| compound | symmetry | method | result | experiment |
|---|---|---|---|---|
| KAg₂SbS₄ | I4̄2m | DFT (r2SCAN) | magnetic moment 0.00 μB per atom | - |
| Cs₃LiSn₄ | P1̄ | hybrid DFT (HSE06) | calculated least direct gap 1.46 eV | - |
| AgAl₃Te₅ | P2₁ | DFT (r2SCAN) | formation energy -0.48 eV per atom | - |
| BaZnSb₂ | I4/mmm | optB86b-vdW | density 6.26 g/cm³; energy above competing phases 7 meV/atom; states at Fermi level 0.14 per eV per atom | density 6.12 g/cm³ (SrZnBi2 type, single crystal, X-ray density, X-ray diffraction) |
| KFePO₄ | P1̄ | r²SCAN+U | density 3.19 g/cm³ | - |
| Na₂VP₂ | P4̄m2 | DFT (r2SCAN) | volume 20.5 Å³ per atom | - |
| Ag4(AsO4)Cl | I-4 | r²SCAN+rVV10 | density 6.20 g/cm³; energy above competing phases 31 meV/atom; cohesive energy 3.56 eV/atom | - |
| EuCl₂ | Fm3̄m | r²SCAN+rVV10 | volume 27.3 Å³ per atom | - |
| FeMoO4Cl | P4/nmm | DFT (r2SCAN) | formation energy -1.80 eV per atom | - |
| Cs₂AgCuO₂ | Amm2 | DFT (r2SCAN) | magnetic moment 0.00 μB per atom | - |
| BaNi₂GeP | Pnma | r²SCAN+rVV10 | formation energy -0.72 eV per atom | - |
| Th₂ZrS₆ | P6̄2m | DFT (r2SCAN) | formation energy -2.06 eV per atom | - |
| AgCrF₆ | R3̄ | r²SCAN+U | volume 12.4 Å³ per atom | - |
| MnO | R3̄m | DFT-PBE | largest atomic moment 4.04 μB; magnetisation 0.00 T; lead of parallel spins over the best other order -163 meV per magnetic atom | ordered moment 4.7 μB (NaCl type, rhombohedrally distorted, for Mn) |
| Mn₂NiBe | P4mm | r²SCAN+rVV10 | volume 11.1 Å³ per atom | - |
| La2Os2I | P63/mmc | DFT (r2SCAN) | calculated band gap 0.00 eV | band gap 0 eV (a metal, no gap) |